| formula | system | method | remark | result |
|---|---|---|---|---|
| beta-silicon nitride | rhodium atom occupying a silicon lattice site (Rh_{Si}), M_tot = 0 μ_B at q = +1, M_tot = 1 μ_B at q = 0 | HSE06 hybrid DFT | such values missed their lab check | relaxation energy in charge state +1, from the equilibrium geometry of charge state 0 0.67 eV; Huang–Rhys factor in charge state +1, starting from the geometry of charge state 0 13; energy of the effective phonon mode at charge +1, 1D configuration coordinate for the +1/0 transition 41 meV; relaxation energy in charge state 0, from the equilibrium geometry of charge state +1 0.73 eV; Huang–Rhys factor in charge state 0, starting from the geometry of charge state +1 14; energy of the effective phonon mode at charge 0, 1D configuration coordinate for the +1/0 transition 43 meV |
| wurtzite AlN with a La cation site fraction of 16.7% and every dopant column along c fully occupied | Al₄₀La₈N₄₈ supercell, zero stress, monodomain | DFT-LDA | not checked against measurements | elastic stiffness constant C11 284 GPa; elastic stiffness constant C12 136 GPa; elastic stiffness constant C13 100 GPa; elastic stiffness constant C33 359 GPa; elastic stiffness constant C44 78 GPa |
| clean (110) surface of NiAl | Cl atom (bonded to Mo) of intact adsorbed MoCl5, adsorbed at an areal density of 1.08/nm² | r2SCAN ΔSCF on r2SCAN+rVV10 geometries | not checked against measurements; may be in another magnetic state; a charge-transfer final state, so the main line may lie higher | Cl 2p3/2 core-level shift (CLS) from Cl bound to H in gas-phase HCl after conversion to the vacuum scale by adding the adsorbate-free surface's work function -6.40 eV; Cl 2p3/2 BE shift due to final-state effects, referenced to Cl bound to H in HCl vapor (WF of the adsorbate-free surface added to the BE) -4.87 eV |
| bare Mo(110) | reaction PhNMe2 → C8H10N* + H* (by C-H scission; PhNMe2 = N,N-dimethylaniline), 1.12 nm² cell, gas at 10 Pa | transition-state theory on rev-vdW-DF2//r2SCAN+rVV10 | this method missed its lab check on sticking probabilities | base-10 logarithm of the per-site net rate in s⁻¹ at 150 °C, assuming no competing reactions 4.2; base-10 logarithm of the per-site net rate in s⁻¹ at 250 °C, assuming no competing reactions 4.3; base-10 logarithm of the per-site net rate in s⁻¹ at 350 °C, assuming no competing reactions 4.3; base-10 logarithm of the per-site net rate in s⁻¹ at 450 °C, assuming no competing reactions 4.3 |
| amorphous SiO2 with 4.1 OH per nm² | band of the rock of CH3 bonded to N (mixed with the antisymmetric deformation of CH3 bonded to N; the highest in wavenumber of 6 such; one mode per cell) at the reacting site after the step O-H* + SiMe2(NMe2)2 → O-SiMe(NMe2)2* + CH4, 1.5 nm² cell | r2SCAN+rVV10 | such values missed their lab check in r2SCAN+rVV10; one small patch, and a learned potential made the glass; the product may have lower forms | ω_harm 1323 1/cm; harmonic frequency of the deuterated isotopologue (D replacing H) 1251 1/cm |
| amorphous HfO2 with 6.7 OH per nm² | reaction O-H* + ZrCl4 → O-ZrCl3* + HCl, 1.19 nm² cell | r2SCAN+rVV10 | one patch of a glass that a learned potential made | d_TS(H–Cl) of the bond formed in the reaction 1.65 Å; d_TS(Zr–O) of the bond formed in the reaction 2.11 Å; d_TS(O–H) of the bond cleaved in the reaction 1.11 Å; d_TS(Zr–Cl) of the bond cleaved in the reaction 3.47 Å; lower bound on the magnitude of the imaginary vibrational frequency at the transition state 61 1/cm; ZPE contribution to the energy of the transition state measured from the separated reactants -0.03 eV |
| amorphous InGaZnO4 | O atom (neighbours Ga at 1.84 Å (which has 5 O), Zn at 1.97 Å (4 O), In at 2.10 Å (4 O)), defect-free, quenched sample 6, 1 eV broadening, energy scale calibrated to ZnO's measured peak | LAK with a full core hole on r2SCAN geometries | not checked against measurements; a learned potential made the glass | σ_peak (O K-edge absorption, 1st of 3 peaks) 0.88 Mb; cross section at the 2nd of 3 maxima in the O K-edge NEXAFS 0.78 Mb; photoabsorption cross-section σ at the 3rd of 3 O K-edge peaks 0.47 Mb |
| gas-phase dissociation SiF(NHMe) → Si(NHMe) + F | - | r2SCAN-D4//ωB97X-D3(BJ) | not checked against measurements | BDE at 0 K 6.20 eV |
| beta-gallium(III) oxide | magnesium atom occupying a gallium lattice site (Mg_{Ga}), octahedral Ga site, -1 charge state, free-carrier scattering neglected, directionally averaged | HSE06 (partly with r2SCAN force constants) + T-matrix and Boltzmann transport | the same calculation in r2SCAN missed its lab check on dopants that give free carriers; the defect's scattering is probably a little low | κ_lat(300 K) at a defect concentration of 1×10¹⁷ cm⁻³ 16.2 W/(m K); phonon thermal conductivity at 300 K and a defect density of 1 × 10¹⁸ cm⁻³ 16.2 W/(m K); lattice heat conductivity for 1 × 10¹⁹ defects per cubic centimeter at 300 K 16.2 W/(m K); phonon thermal conductivity at 300 K and a defect density of 1 × 10²⁰ cm⁻³ 15.6 W/(m K); phonon heat conductivity for 1 × 10²¹ defects per cubic centimeter at 300 K 12.5 W/(m K) |
| gas-phase ion-pair formation e⁻ + Fe(allyl)2 → Fe(allyl)⁺ + allyl⁻ + e⁻ | - | B2GP-PLYP-D3(BJ)//ωB97X-D3(BJ) | not checked against measurements; a ground state's spin is unsure | thermodynamic energy threshold E_thr at 0 K 9.47 eV |
| hydrogenated amorphous silicon carbonitride (SiCN:H) with 39% H (modelled as Si36N22C28H54) | reaction Si-H + H2 → Si-H + H2 of one molecule with one Si-H bond, lowest found in a search over such bonds | r2SCAN+rVV10 | barely checked against measurements; the glass is a bond-switching model; probably about 0.2 eV too low, to judge by coupled cluster on molecules | TS energy (relative to the isolated molecule and bare glass) 1.80 eV |
| amorphous mixed oxide of indium, gallium and zinc in the atomic proportions 2:1:1 | In atom (bonded to 5 O; 2.87 Å from the defect) at an O vacancy holding two H (charge 0; as two H on metals; the missing O was bonded to 1 In, 1 Ga and 1 Zn; nearest metals Zn at 1.5 Å, Ga at 2.0 Å, In at 2.2 Å, Ga at 2.8 Å and Zn at 3.7 Å) | r2SCAN meta-GGA | such values missed their lab check, which had only other elements; a learned potential made the glass | C_Q(¹¹⁵In) 314 MHz; EFG asymmetry parameter η 0.41 |